Calculated properties

a-InGaZnO<sub>4</sub> (cooling rate 3 K/ps), O atom (neighbours Ga at 1.86 Å (which has 5 O), Zn at 1.88 Å (5 O), In at 2.10 Å (6 O), Zn at 2.15 Å (5 O)), defect-free, melt-quenched sample 3, broadened by 1 eV, energy scale aligned to the experimental peak of ZnO by r2SCAN with half a core hole (remark: such values missed their lab check; a learned potential made the glass) => O K-edge XANES onset energy at σ = 0.25 Mb 532.27 eV, O K-edge XAS centroid (528–548 eV) 539.82 eV, O K-edge XAS peak position (1st of 3 peaks) 534.4 eV, energy of the 2nd of 3 peaks in the O K-edge XANES 539.3 eV, position of the 3rd of 3 oxygen K-edge X-ray absorption peaks 541.8 eV